DFT results

We ran r²SCAN on LaYSi$_{2}$ in Amm2 and found that its elastic constant (C11) is 155 GPa, its elastic constant (C12) is 54.8 GPa, its elastic constant (C13) is 33.1 GPa, its elastic constant (C22) is 134 GPa, its elastic constant (C23) is 54.7 GPa and its elastic constant (C33) is 140 GPa.
When AgGaSnSe$_{4}$ in I-4 is calculated with r²SCAN+rVV10, the elastic constant (C16) is -0.4 GPa.